DFT results

compound	symmetry	case	functional	result
B33 ZrNi	Cmcm	-	DFT (PBE)	near-Fermi-level density of states (DOS, window half-width ≈ 0.2 eV) 0.718 states/eV per atom; mean Fermi speed 3.029 10⁵ m/s
tetragonal CuRuTi2	P4/mmm	(110)-oriented surface, 6.5 Å slab	rev-vdW-DF2	near-Fermi-level density of states (DOS, window half-width ≈ 0.2 eV) 0.993 states/eV per atom
hexagonal SnCdLi	P63/mmc	-	DFT (PBE)	near-Fermi-level density of states (DOS, window half-width ≈ 0.2 eV) 0.387 states/eV per atom
WSi2	-	(110) film, about 11 Å thick, with Nb for the outermost W	DFT (PBEsol)	near-Fermi-level density of states (DOS, window half-width ≈ 0.2 eV) 0.419 states/eV per atom